Calculated properties

crystal  symmetry  system  functional  remark  electron affinity (EA) [eV]
InSbSe3  -  neutral Sb-on-In antisite in a sheet, 35-atom cell  r2SCAN  doubtful  4.39
monoclinic InGaS2  P21/m, No. 11  (010) slab, thickness t = 7.3 Å  r2SCAN+rVV10  -  3.49
rhombohedral In3GaPSb3  R3m, No. 160  (11-20) slab, thickness t = 11.1 Å  HISS  -  3.85
Cs2VOF5  I4mm  (100) surface, 6.2 Å film  AM05  -  4.19
monoclinic HfTe2Cl2  C2/m, No. 12  (001) slab, thickness t = 12.9 Å  r2SCAN  -  4.65
orthorhombic SrN6  Fddd, No. 70  (010) slab, thickness t = 5.7 Å  PBEsol  -  1.99
M'-dysprosium orthotantalate  -  (010) slab, thickness t = 5.4 Å  r2SCAN  not the ground state  5.23
tetragonal ScIn2AlN4  I-4, No. 82  (100) slab, thickness t = 12.0 Å  MS0  -  4.94
VHfTaO6  P42nm  (100) surface, 7.1 Å film  r2SCAN  -  4.87
BeCd2SeTe2  I-4m2  (100) surface, 8.5 Å film  MS0  -  3.55
orthorhombic dimagnesium silicate (Mg2SiO4)  Fddd, No. 70  (001) slab, thickness t = 13.5 Å  HISS  -  2.58
tetragonal Hg5SeTe4  I-4, No. 82  (100) slab, thickness t = 15.3 Å  LDA  -  4.58
trigonal Li2H6PtO6  P-3, No. 147  2D form, 1 monolayer  rev-vdW-DF2  -  2.03
rhombohedral Hg3ZnSe2Te2  R3m, No. 160  (11-20) slab, thickness t = 8.8 Å  PBEsol  -  4.36
rhombohedral Al3B2As5  R3m, No. 160  (11-20) slab, thickness t = 7.5 Å  mTASK  -  3.73
CsCaMnCl6  C2  (100) surface, 3.5 Å film  PBEsol+SOC  -  5.52